LDA+SOC predicts that WMo3S8 (Pm) has a density of states within about 0.4 eV of the Fermi level of 0.322 states/eV per atom.

DFT (PBEsol) predicts that cubic dititanium carbide has a density of states within about 0.4 eV of the Fermi level of 0.523 states/eV per atom.

PBE+D3(BJ) gives WMoS4 (Pm) ((001)-plane biaxial strain: +2.4%) a density of states within about 0.4 eV of the Fermi level of 0.313 states/eV per atom, an energy relative to the unstrained cell of 11.91 meV/atom and a mean in-plane stress, positive in tension of 4.470 GPa.

DFT (PBEsol) gives Sn3Si4C5Ge2 (Cm) (-2.4% biaxial strain in the (001) plane, other dimensions held) a density of states within about 0.4 eV of the Fermi level of 0.155 states/eV per atom, an energy relative to the unstrained cell of 15.96 meV/atom and a mean in-plane stress, positive in tension of -7.303 GPa.

vdW-DF predicts that Sr2Cu3O4Br2 (I4/mmm) has a density of states within about 0.4 eV of the Fermi level of 0.307 states/eV per atom and a largest spin moment on one atom of 0.000 μB.

DFT (PBEsol) predicts that TaMnB4 (Pmmm) has a density of states within about 0.4 eV of the Fermi level of 0.391 states/eV per atom and a largest spin moment on one atom of 1.974 μB.

DFT-LDA predicts that RhNiCuAl3 (Cmcm) has a density of states within about 0.4 eV of the Fermi level of 0.375 states/eV per atom.

LDA (VWN) gives Au7Ag3Sn2Bi3 (P3m1) (under 6 GPa) a density of states within about 0.4 eV of the Fermi level of 0.342 states/eV per atom.